r2SCAN+rVV10 predicts that Y$_2$Co$_2$Se$_5$ (yttrium cobalt selenide) [Cm] has a decomposition energy ΔE$_d$ (compound minus competing phases) of 42 meV atom⁻¹ and a cohesive energy per atom of 4.89 eV per atom.

r2SCAN+U+rVV10 gives NiW$_2$O$_7$ (nickel tungsten oxide) [Pnma] a density of 7.92 g/cm3 and a decomposition energy ΔE$_d$ (compound minus competing phases) of 42 meV atom⁻¹.

r2SCAN meta-GGA gives Fe5Pd [P4/mmm] (remark: the magnetic order is undecided) a magnetic moment per atom of 2.3 μB/atom.

r2SCAN meta-GGA gives BaB$_3$C$_2$N [Amm2] a magnetic moment per atom of 0.0 μB/atom.